Computed values

| compound | system | theory | remark | result |
|---|---|---|---|---|
| interface-adjacent O vacancy for o-HfO2(100) on a-SiO2 | o-HfO2, d = 5.7 Å from interface 2, 3 Hf neighbours | HISS | one site in one model; the same calculation in HSE06 missed its lab check | Fermi energy, from the orthorhombic HfO2 VBM, at which charge states +1 and 0 are equally stable 4.76 eV; Fermi energy, from the orthorhombic HfO2 VBM, at which charge states 0 and -2 are equally stable 6.11 eV |
| H interstitial near the o-HfO2(100)/a-Al2O3 interface | 3.5 Å from interface 1 in a-Al2O3, bonded to 1 O for q = +1 and to 2 Al for q = -1 | hybrid DFT (HSE06) | one site in one model; a metastable level; this method missed its lab check | Fermi energy, from the orthorhombic HfO2 VBM, at which charge states 0 and -1 are equally stable 2.46 eV; depth of the (0/-1) trap level below the conduction band edge of orthorhombic HfO2 3.57 eV; (0/-1) charge transition level above the VBM of amorphous Al2O3 2.02 eV; trap level (0/-1) below E_C of a-Al2O3 3.42 eV |